DFT results

Calculations on a hydrogen interstitial defect (H_i) in aluminium arsenide (Cs configuration, almost trigonal C3v, q = +1) with RPBE at r2SCAN's lattice yield a H-As bond distance at the defect in the 64-site cell with one k-point of 1.569 Å.